{"compound": "F⁻-assisted reaction SiF₃-OSiH₃ + H2O (aq, Si-O cleavage, SiO₂ cluster model)", "system": "3 additional explicit water molecules, 1 M etchant, associative mechanism", "method": "r²SCAN-D4/SMD//B3LYP-D4", "remark": "this method missed its lab check; in ωB97M-V/SMD it lies below a neighboring minimum, so is no barrier from that side", "ΔG(TS3, 2 H transfers) vs. separated reactants at 25 °C [kJ mol⁻¹]": -14.6, "free energy of TS5 (3 H transfers) relative to isolated reactants at 25 °C [kJ mol⁻¹]": 9.2}